Simulation summary

Calculations on Ca2Mg10AlGa3 (C2) with PET-OMat-S (machine-learned potential) yield a volume of 23.4 Å³ per atom.
With DFT (r2SCAN), we obtain for a Ga-on-Cd substitution in chalcopyrite CdSnAs2 (site fraction 1/8) (remark: doubtful: the k-mesh, or the interpolation on it, may be too coarse) a unit cell dimension a of 6.172 Å, a c of 11.88 Å and a change in average atomic volume of -0.690 %.
Calculations on Sc substituting for Ca (next to 4 Ag and 4 Zn) in Ca3Ag2Zn (P4/mmm) (1 in 12) with N12 yield a N(E) within ~0.4 eV of EF of 0.690 states/eV per atom.
Calculations on VOF (P41212) with HSE12 yield a maximum atom-resolved spin moment of 1.647 Bohr magnetons.
Calculations on Ir substituting for Sr in SrCu2O2 (I41/amd) (25% Ir) with RS-DDH (remark: doubtful: the moment doesn't fit the electron count, so bands are partly filled on this k-mesh) yield a calculated width of the largest electronic gap close to EF of 1.023 eV, a calculated gap between the highest occupied and lowest unoccupied levels of 0.000 eV, a net spin magnetisation per cell of 2.5 Bohr magnetons and a maximum atom-resolved spin moment of 1.711 Bohr magnetons. As measured, undoped SrCu2O2 (tetragonal, I41/amd) has a band gap of 3.3 eV (direct).
Calculations on the (010) surface of InGa2P2Sb (Imm2) (8.2 Å film) with HLE16 yield a calculated band gap Eg of 0.83 eV.
With PET-OMAD-S+D3(BJ) (machine-learned potential), we obtain for ZrSn2SSe5 (Cm) a formation energy per atom of -0.69 eV per atom.
With HISS, we obtain for a Ga-on-In substitution in spinel CdIn2O4 (Fd-3m) (with 25% gallium) a calculated width of the largest electronic gap close to EF of 3.652 eV and a calculated gap between the highest occupied and lowest unoccupied levels of 3.652 eV.
Calculations on ordered Pb4Se2.5S0.5 (C2/m) with DFT-PBEsol yield a N(E) within ~0.4 eV of EF of 0.357 states/eV per atom and a ΔH_mix relative to Pb4S3 (R-3m) and Pb4Se3 (R-3m) of 0.063 meV/atom.
With HISS, we obtain for a Li-on-Co substitution in Co2AlSi2 (P-3m1) (site fraction 1/12) a N(E) within ~0.4 eV of EF of 0.179 states/eV per atom.
Calculations on a neutral Cd vacancy defect (site 2 of 4) in MgCd2ZnO4 (P3m1) (cell size N_atoms = 48) with DFT (LDA) (remark: doubtful: the moment doesn't fit the electron count, so bands are partly filled on this k-mesh) yield a net spin magnetisation per cell of 1.396 Bohr magnetons and a maximum atom-resolved spin moment of 0.325 Bohr magnetons.
Calculations on a (100)-oriented surface of BPSe4 (I-4) (8.4-Å-thick slab) with optB86b-vdW yield a conduction band minimum below the vacuum level of 5.27 eV.
With HSE12s, we obtain for a Fe-on-Ru substitution in Sc3Ru2Co (C2/m) (site fraction 1/8) a DOS spin polarization near EF of -24.76 % and a maximum atom-resolved spin moment of 3.491 Bohr magnetons.
With PET-OMAD-S (machine-learned potential), we obtain for a (110)-oriented surface of ordered Hf1.5Zr0.5Pd (P4mm) (6.9-Å-thick slab) a surface energy of 1.82 J/m².
With hybrid DFT (HSE06), we obtain for ordered CdSe0.375Te0.625 (Cm) a calculated width of the largest electronic gap close to EF of 1.373 eV and a calculated gap between the highest occupied and lowest unoccupied levels of 1.373 eV.
Calculations on a neutral Sn antisite on the Cu site in AuCuIn2Sn4 (P3m1) (32-atom host supercell, chemical potentials taken from the elemental phases) with hybrid DFT (HSE06) (remark: doubtful: it includes the strain energy of another functional's geometry) yield an E_form of 0.45 eV.
With DFT (r2SCAN), we obtain for a S-on-I substitution in BaTeI (C2/m) (site fraction 1/10) a calculated gap between the highest occupied and lowest unoccupied levels of 0.000 eV.
Calculations on a neutral Nb vacancy defect in NbMo7 (R-3m) (32-atom supercell, Mo-rich conditions) with DFT-PBEsol yield an E_form of 3.20 eV.
With PET-OMAD-S (machine-learned potential), we obtain for Pb10TeSSe8 (P-1) a formation energy per atom of -0.51 eV per atom.
With rev-vdW-DF2, we obtain for a (001)-oriented surface of BaPtAl2 (Cmcm) (7.3-Å-thick slab) (remark: doubtful: it includes the strain energy of another functional's geometry) a surface energy of 1.09 J/m².
Calculations on a (100)-oriented surface of CoAlGe (P4/nmm) (11.7-Å-thick slab) with DFT (LDA) (remark: doubtful: it includes the strain energy of another functional's geometry) yield a surface energy of 1.65 J/m².
Calculations on a Pb-on-Fe substitution in KFeO2 (I-42d) (site fraction 1/8) with r²SCAN+rVV10 yield a substitutional energy of 2.80 eV.
Calculations on the (10-11) surface of Ta2W3 (R-3m) (15.0 Å film) with vdW-DF-cx yield an electron work function of 3.21 eV.
Calculations on a Ge-on-Sb substitution in Y8Sb3Te4S (R-3m) (site fraction 1/6) with DFT (r2SCAN) yield a N(E) within ~0.4 eV of EF of 0.402 states/eV per atom.
With hybrid DFT (HSE06), we obtain for a (010)-oriented surface of PtPdTe2Se2 (P21/c) (16.3-Å-thick slab) an electron work function of 5.08 eV.
With hybrid DFT (HSE06), we obtain for a neutral Ga vacancy defect (next to 8 Ga, 2 Hf and 2 Zr) in ordered Hf0.5Zr0.5Ga3 (P4/mmm) (cell size N_atoms = 32) a N(E) within ~0.4 eV of EF of 0.317 states/eV per atom.
With DFT-PBEsol, we obtain for the (001) surface of Nb2Te (C2/m) (9.5 Å film) a surface energy of 0.54 J/m².
Calculations on a neutral Nb antisite on the Te site in LiNbTe2 (P63/mmc) (cell size N_atoms = 32) with DFT-PBEsol yield an average outward relaxation of the first-neighbor shell around the defect of 0.053 Å and a largest displacement magnitude among host-lattice atoms of 0.184 Å.
With rVV10, we obtain for a sheet of Pt4S2Se3Te3 (Cm) (2 layers) a N(E) within ~0.2 eV of EF of 0.315 states/eV per atom.
Calculations on a (100)-oriented surface of CaPtGeSi2 (I4mm) (12.8-Å-thick slab) with hybrid DFT (HSE06) yield a calculated band gap Eg of 0.00 eV.
Calculations on Ti6Nb3Fe2Co (Cmmm) with PET-OMat-S (machine-learned potential) yield a GH of 49.89 GPa, an E_VRH of 134.6 GPa, a highest Γ-point phonon frequency of the simulation cell of 278.7 cm^-1, a ΔH_mix relative to Ti2NbCo (P4/mmm) and Ti2NbFe (P4/mmm) of 3.762 meV/atom, a νH of 0.349 and a polycrystalline P-wave velocity of 5.691 km/s.
With DFT-PBEsol, we obtain for a (001)-oriented surface of NiTi (Pnma) (10.1-Å-thick slab) a N(E) within ~0.2 eV of EF of 1.121 states/eV per atom.